Within r²SCAN, the (010) face of Ti₃TaO₃N (Amm2, no. 38) is found to have a surface energy σ of 2.09 J m-2.
The (10-1) surface of Rb2WS4 (P21/m) (against: water) was studied in HSE06, as a correction to r2SCAN+rVV10, where its HSE06 ionization potential equals 5.17 eV and its EA (HSE06) equals 2.26 eV.
The point defect Hᵢ in MnSnTe₂ (R3̄m, no. 166) was studied in r2SCAN+rVV10, where its binding energy of a single interstitial H atom equals -1.06 eV, its relaxation volume Ω_rel of an interstitial hydrogen atom equals 6.7 Å^3 and its net cell magnetic moment change ΔM for one added H atom equals 0.01 μB.
Within r²SCAN, RbNa₁₁Rh₆F₃₆ (P3, no. 143) (remark: the magnetic order is undecided) is found to have a maximum local magnetic moment of 0.58 μB, a saturation magnetization of 0.00 T and a ferromagnetic stabilization energy relative to the lowest competing magnetic order of -1 meV per magnetic atom.
The (100) face of Ni(BF₄)F (C2/c, no. 15) was studied in r2SCAN+U+rVV10, where its surface energy σ equals 0.41 J m-2.
Within r²SCAN, HgZr(BO₃)₂ (R3̄, no. 148) is found to have a shear modulus G of 36 GPa and a Young's modulus of 99 GPa.
CdGaF5 (C2/c) was studied in HSEsol, where its V/N equals 13.4 Å3/atom.
Within r²SCAN, Gd₈AgGa₇O₂₄ (P1, no. 1) is found to have a bulk modulus B of 185 GPa.
LiCuP₂S₆ (P4₂/m, no. 84) was studied in the study of doping limits (r2SCAN, against HSE06's band edges), where its p-type doping limit relative to the valence band maximum equals 0.08 eV and its n-type pinning energy below the CBM equals 1.28 eV.
Ta2Co3Al (R-3m) was studied in r²SCAN, where its bulk modulus B equals 197 GPa.
Within r2SCAN+rVV10, Tl₃Ga₃SiSe₈ (P4̄2c, no. 112) is found to have a V/N of 26.9 Å3/atom.
The point defect P_S in Li₇Ba₆Cu₃MgGe₄Si₂S₂₄ (P2, no. 3) was studied in the study of a defect (r2SCAN, against HSE06's band edges), where its photon energy at the acceptor emission maximum equals 1.13 eV and its mid-gap defect formation energy in the most favourable chemical-potential limit equals 1.38 eV.